Computed values

am-Ga₂O₃, Ga atom (bonded to 5 O at 1.87 to 2.09 Å), pristine, quenched model 1
functional: r2SCAN with semicore states
remark: such values missed their lab check; a learned potential made the glass
C_Q(⁷¹Ga): -17.3 MHz

Al1 Re2 (No. 139), Re on Al's site paired with one Al vacancy
functional: r2SCAN
remark: not checked against measurements; uses lower magnetic states in which it wasn't relaxed
activation volume of migration along the c axis: 6.0 Å3
absolute value of the imaginary vibrational frequency at the transition state for the jump along the c axis: 3.1 THz